{"formula": "Zn3In2Te6", "sg": "R3", "xc": "r2SCAN and r2SCAN+rVV10", "total (electronic + ionic) dielectric constant": 11}